Computed values

According to transition-state theory on RPBE with r²SCAN+rVV10's prefactor, a single Au adatom at a triangular-microfacet step edge (B step) on the (111) face of Cu (remark: the same calculation in r2SCAN+rVV10 missed its lab check on barriers) has a hop-over (roll-over) step-descent rate per path at 25 °C of 7.4e+06 s⁻¹, a hop-over (roll-over) step-descent rate per path at 100 °C of 8.3e+07 s⁻¹, a hop-over (roll-over) step-descent rate per path at 250 °C of 1.3e+09 s⁻¹ and a hop-over (roll-over) step-descent rate per path at 400 °C of 6.1e+09 s⁻¹.